rSCAN gives AlN (#225) a heat of formation of -1.46 eV atom⁻¹. Experimentally, AlN (P63mc) has a formation enthalpy of -1.648 eV/atom (298.15 K).

GGA-PBEsol gives Mg6SSe5 (#156) a heat of formation of -1.25 eV atom⁻¹.

PET-OMAD-S (machine-learned potential) predicts that AlInN2 (Pm) (Pm order with 44% unlike pairs) has a heat of formation of -0.47 eV atom⁻¹.

r2SCAN+rVV10 gives 1T-NiTe2 (P-3m1) (remark: doubtful: it includes the strain energy of another functional's geometry) a heat of formation of -0.24 eV atom⁻¹. When it is measured, the formation enthalpy is -21 kcal/mol (298 K).

DFT-LDA gives GaAl3O6 (#155) (R32 ordering, 50% unlike pairs) (remark: doubtful: it includes the strain energy of another functional's geometry) a heat of formation of -3.07 eV atom⁻¹.

DFT-LDA gives BiTaC2 (#156) (remark: doubtful: it includes the strain energy of another functional's geometry) a heat of formation of 0.81 eV atom⁻¹.

GGA-PBEsol predicts that NaAgCl2 (Amm2) has a heat of formation of -1.10 eV atom⁻¹.

GGA-PBEsol predicts that LuTaO4 (#14) (remark: doubtful: it includes the strain energy of another functional's geometry) has a heat of formation of -3.37 eV atom⁻¹.